With r2SCAN+rVV10, we obtain for Im-3m Mo (100) grown on I-42d CuAlTe2 (001) (remark: this method failed a lab check: work of separation) a work of separation of 2.49 J/m². Calculations on In0.8125Ga0.1875As0.3125P0.6875/In0.8125Ga0.1875As0.5P0.5 on InAs0.625P0.375(001) with HSE06 with spin–orbit coupling yield an electron barrier from the first layer into the second of -0.0652 eV, a hole barrier from the first layer into the second of -0.0478 eV, a calculated first layer's gap of 0.859 eV and a calculated second layer's gap of 0.746 eV. With r2SCAN+rVV10 with HSE06 band edges, we obtain for P63/mmc GaS(0001) on Fm-3m ZrO2(111), fit 2 a valence offset (film less substrate) of 1.83 eV and a conduction offset (film less substrate) of -0.887 eV. With r2SCAN, we obtain for the interface between a-Nb0.6Si0.4O2.3 and 4H-SiC (remark: a learned potential made the glass) an insulator density of 3.01 g/cm³ and an insulator's optical permittivity of 3.03.